MoSeTe, sheet
functional: PW91
remark: doubtful
E$_{vac}$ − E$_{CBM}$: 3.52 eV

Re$_{2}$Se$_{3}$S, sheet, biaxial strain ε$_{∥}$ = -1.5%
functional: DFT (PBEsol)
remark: doubtful
E$_{vac}$ − E$_{CBM}$: 3.86 eV

Ga$_{2}$Te$_{2}$ClI, sheet, biaxial strain ε$_{∥}$ = +3%
functional: HSE03
remark: doubtful
E$_{vac}$ − E$_{CBM}$: 4.41 eV

ZrHfS$_{2}$Se$_{2}$, sheet, in the ZrPtS$_{2}$Se$_{2}$ lattice
functional: DFT (PBE)
E$_{vac}$ − E$_{CBM}$: 5.26 eV

CdSeMoO6, sheet, -1.5% biaxial strain in its plane
functional: WC
E$_{vac}$ − E$_{CBM}$: 5.39 eV

GeO, sheet
functional: DFT (PBEsol)
E$_{vac}$ − E$_{CBM}$: 3.50 eV

BiSb$_{3}$Te$_{6}$, sheet
functional: BLYP
E$_{vac}$ − E$_{CBM}$: 3.81 eV

WMoSe$_{4}$, sheet, biaxial strain ε$_{∥}$ = +1%
functional: HSE06@PBE
E$_{vac}$ − E$_{CBM}$: 3.58 eV

Pb$_{2}$SSe, sheet, in the Sn$_{2}$SSe lattice
functional: LAK
remark: doubtful: the k-points may have missed a band edge, or a crossing of bands
E$_{vac}$ − E$_{CBM}$: 3.20 eV

bismuth telluride, sheet
functional: DFT (PBE)
E$_{vac}$ − E$_{CBM}$: 4.51 eV

LuInAsCl, sheet
functional: r2SCAN+D4
remark: doubtful
E$_{vac}$ − E$_{CBM}$: 3.02 eV

ZrSSe, sheet
functional: DFT (PBE)
remark: doubtful
E$_{vac}$ − E$_{CBM}$: 5.16 eV

SrBrI, sheet
functional: r2SCAN meta-GGA
remark: doubtful
E$_{vac}$ − E$_{CBM}$: 2.35 eV

ScGe2SbS5, sheet
functional: DFT (PBE)
remark: doubtful
E$_{vac}$ − E$_{CBM}$: 5.53 eV

niobium oxide diiodide, sheet
functional: HSE06 hybrid DFT
E$_{vac}$ − E$_{CBM}$: 4.02 eV

indium monoselenide, sheet, +1.6% in-plane uniaxial strain perpendicular to the shortest lattice vector
functional: DFT (PBE)
E$_{vac}$ − E$_{CBM}$: 4.65 eV

TiMo$_{3}$S$_{6}$Se$_{2}$, sheet
functional: HSE06 hybrid DFT
remark: doubtful: the step to a band edge, which was taken from another method's bands, may not hold here
E$_{vac}$ − E$_{CBM}$: 5.74 eV

tungsten sulfoselenide, sheet, uniaxial strain of +0.75% parallel to the shortest primitive vector
functional: HSE06@PBE
remark: doubtful
E$_{vac}$ − E$_{CBM}$: 3.28 eV

SnBiSbTe$_{4}$, sheet, +2% in-plane uniaxial strain perpendicular to the shortest lattice vector
functional: DFT-LDA
E$_{vac}$ − E$_{CBM}$: 4.76 eV

GeBiSbTe4, sheet
functional: DFT (PBEsol)
E$_{vac}$ − E$_{CBM}$: 4.18 eV

Mo2S3Se, sheet, +1.2% biaxial strain in its plane
functional: DFT (PBEsol)
remark: doubtful
E$_{vac}$ − E$_{CBM}$: 4.42 eV

VReS4, sheet, on the lattice of MoReS4
functional: DFT (PBEsol)
E$_{vac}$ − E$_{CBM}$: 4.52 eV

SnSSe, sheet
functional: LAK
E$_{vac}$ − E$_{CBM}$: 4.90 eV

BiSbTe$_{3}$, sheet
functional: DFT (PBE)
E$_{vac}$ − E$_{CBM}$: 4.45 eV